| Crystal | Case | Theory | Remark | Elastic constant C11 [GPa] | Elastic constant C22 [GPa] | Elastic constant C33 [GPa] | Elastic constant C23 [GPa] | Elastic constant C13 [GPa] | Elastic constant C12 [GPa] |
|---|---|---|---|---|---|---|---|---|---|
| La/P co-substituted Pca2₁ Hf0.5Zr0.5O2 (La on 3.12% of cation sites, P on 3.12% of cation sites) | fully relaxed, one Hf15Zr15LaPO64 special quasirandom structure (SQS), single-domain, x_1 along the long axis and x_3 along P, with P referenced to fluorite | HSE | not checked against measurements | 306 | 363 | 363 | 132 | 99 | 118 |